Q: What does r2SCAN+D3(BJ) give for AlCl2I [C2/m, #12]?
A: The avg. NN distance at the Al site (4 neighbors) is 2.272 Å.

Q: What does r2SCAN give for Ca3ZnO4 [Cmmm]?
A: The calculated density is 4.043 g cm⁻³, the average distance from each atom to its closest neighbor is 2.313 Å, the lattice parameter a is 6.578 Å, the b-axis length is 9.407 Å, the c is 3.314 Å and the avg. NN distance at the Ca site (6 neighbors) is 2.358 Å.